Within DFT (PBEsol), the (311) surface of Au in Im-3m (9.3 Å film) is found to have a surface energy of 1.13 J/m2. As measured, Au (fcc, Fm-3m) has a mean surface energy of 1.4 J/m² (solid surface tension).
A (010)-oriented surface of BaTiO3 (barium metatitanate) in C2/c (10.8 Å film) was studied in SevenNet-0 (machine-learned potential), where its surface energy equals 0.52 J/m2.
Within HISS, the MgSc4PtCu2(10-10) surface in R-3m (5.4 Å film) (remark: doubtful: it includes the strain energy of another functional's geometry) is found to have a surface energy of 1.43 J/m2.
Within TM, a (100)-oriented surface of CsCuBr3 (cesium tribromocuprate(II)) in I4/mmm (14.6 Å film) (remark: doubtful: it includes the strain energy of another functional's geometry) is found to have a surface energy of 0.20 J/m2.
the Ti2Pt3Zn(100) surface in C2/m (8.2 Å film) was studied in DFT (PBEsol), where its surface energy equals 2.09 J/m2.
Within MACE-MPA-0 (machine-learned potential), the Sr2Pd3(110) surface in Cmce (7.2 Å film) is found to have a surface energy of 0.88 J/m2.
the Fe5Ir4(100) surface in I4/mmm (7.8 Å film) was studied in DFT (r2SCAN), where its surface energy equals 2.84 J/m2.
The (100) surface of HfTi2SiO8 in Imm2 (9.6 Å film) was studied in DFT-LDA (remark: doubtful: it includes the strain energy of another functional's geometry), where its surface energy equals 1.12 J/m2.
Within DFT (r2SCAN), the La3IrPt2(100) surface in C2/m (20.6 Å film) is found to have a surface energy of 1.03 J/m2.
Within DFT-LDA, the Rh3Co7(110) surface in Amm2 (7.8 Å film) (remark: doubtful: it includes the strain energy of another functional's geometry) is found to have a surface energy of 3.24 J/m2.
Within DFT-LDA, the Au6Ag5Cu(001) surface in Immm (18.2 Å film) (remark: doubtful: it includes the strain energy of another functional's geometry) is found to have a surface energy of 1.55 J/m2.
Within DFT-LDA, the Sc6NiGa5(010) surface in Cmmm (13.9 Å film) (remark: doubtful: it includes the strain energy of another functional's geometry) is found to have a surface energy of 1.42 J/m2.
the PdCu5Zn6(010) surface in Cmmm (11.4 Å film) was studied in hybrid DFT (HSE06) (remark: doubtful: it includes the strain energy of another functional's geometry), where its surface energy equals 1.32 J/m2.
The (110) surface of NbRu3Co2Al4 in P4mm (8.5 Å film) was studied in hybrid DFT (HSE06) (remark: doubtful: it includes the strain energy of another functional's geometry), where its surface energy equals 2.33 J/m2.
Within vdW-DF-cx, the Mg4NiO5(100) surface in C2/m (17.1 Å film) (remark: doubtful: it includes the strain energy of another functional's geometry) is found to have a surface energy of 3.55 J/m2.
the Mg3IrAu2(110) surface in P4/mmm (11.0 Å film) was studied in DFT (PBEsol), where its surface energy equals 1.33 J/m2.